Simulation summary

At the r2SCAN+rVV10 level, Cs3C14 (space group P-1, no. 2) shows a magnetic moment of 0.00 Bohr magnetons per atom.